Computed values

formula  system  functional  remark  ¹⁷O quadrupolar coupling constant C_Q [MHz]
amorphous InGaZnO4  O atom (bonded to 1 In, 1 Ga and 1 Zn at 1.86 to 2.10 Å), defect-free, quenched sample 1  LAK on r2SCAN geometries  such values missed their lab check; a learned potential made the glass  3.98